Q: What does MACE-MPA-0 (machine-learned potential) give for Eu2O2Se (P-3m1)?
A: The enthalpy of formation is -2.55 eV/atom.